First-principles data

PBE0-D3(BJ)//ωB97X-D3(BJ) gives the TeF$_5$ + F channel of gas-phase TeF$_6$ dissociation (remark: not checked against measurements) an energy required to break the bond at T = 0 K of 4.02 eV.
PBE0-D3(BJ)//ωB97X-D3(BJ) predicts that the gas-phase dissociation GaHMe2 → GaHMe + CH3 (remark: not checked against measurements) has an energy required to break the bond at T = 0 K of 3.13 eV.
PBE0-D3(BJ)//ωB97X-D3(BJ) predicts that the gas-phase dissociation GeCl2(SMe2) → GeCl(SMe2) + Cl (remark: not checked against measurements) has an energy required to break the bond at T = 0 K of 3.99 eV.
PBE0-D3(BJ)//ωB97X-D3(BJ) gives the gas-phase dissociation GaMe(NH3) → Ga(NH3) + CH3 (remark: not checked against measurements) an energy required to break the bond at T = 0 K of 2.53 eV.
B2GP-PLYP-D3(BJ)//ωB97X-D3(BJ) gives the gas-phase dissociation Mg(OH)(OMe) → Mg(OH) + OCH3 (remark: not checked against measurements) an energy required to break the bond at T = 0 K of 4.05 eV.
r2SCAN-D4//ωB97X-D3(BJ) predicts that the Ni(NH$_2$) + Cl channel of gas-phase NiCl(NH$_2$) dissociation (remark: not checked against measurements) has an energy required to break the bond at T = 0 K of 4.43 eV.
B2GP-PLYP-D3(BJ)//ωB97X-D3(BJ) predicts that the RuBr$_3$ + Br channel of gas-phase RuBr$_4$ dissociation (remark: not checked against measurements) has an energy required to break the bond at T = 0 K of 2.43 eV.
CCSD(T)//ωB97X-D3(BJ) gives the gas-phase dissociation HfH(vinyl)3 → Hf(vinyl)3 + H (remark: not checked against measurements) an energy required to break the bond at T = 0 K of 3.34 eV.
ωB97M-V//ωB97X-D3(BJ) predicts that the SiH$_2$I + Br channel of gas-phase SiH$_2$BrI dissociation (remark: not checked against measurements) has an energy required to break the bond at T = 0 K of 3.84 eV.
PBE0-D3(BJ)//ωB97X-D3(BJ) predicts that the gas-phase dissociation W(SiMe3)F5 → WF5 + SiMe3 (remark: not checked against measurements) has an energy required to break the bond at T = 0 K of 1.89 eV.
CCSD(T)//ωB97X-D3(BJ) gives the TaBr + O channel of gas-phase TaOBr dissociation (remark: not checked against measurements; a ground state's spin is unsure) an energy required to break the bond at T = 0 K of 7.94 eV.
CCSD(T)//ωB97X-D3(BJ) gives the gas-phase dissociation ZnEt(NMe2) → Zn(NMe2) + C2H5 (remark: not checked against measurements) an energy required to break the bond at T = 0 K of 3.11 eV.
PBE0-D3(BJ)//ωB97X-D3(BJ) gives the VO + F channel of gas-phase VOF dissociation (remark: not checked against measurements) an energy required to break the bond at T = 0 K of 5.47 eV.
PBE0-D3(BJ)//ωB97X-D3(BJ) predicts that the gas-phase dissociation ZnMe2(NHMe2) → ZnMe2 + HNMe2 (remark: not checked against measurements) has an energy required to break the bond at T = 0 K of 0.38 eV.
r2SCAN-D4//ωB97X-D3(BJ) predicts that the gas-phase dissociation TaCl3Br2 → TaCl2Br2 + Cl (remark: not checked against measurements) has an energy required to break the bond at T = 0 K of 3.73 eV.
B2GP-PLYP-D3(BJ)//ωB97X-D3(BJ) predicts that Zn(OSiH$_3$) → Zn + SiH$_3$O (gas phase) (remark: not checked against measurements) has an energy required to break the bond at T = 0 K of 2.16 eV.